Computed values

GFN1-xTB (tight binding) run on InGaAl2P3Sb (Cm, no. 8) finished: speed of sound (shear waves, polycrystal) = 2.647 km s⁻¹, Debye temperature from elastic wave velocities = 308.6 K